{"compound": "Sn4S3Te", "space_group": "Cmmm, #65", "system": "pressure: 6 GPa", "method": "PET-OMat-S (machine-learned potential)", "volume per atom [A^3/atom]": 24.5}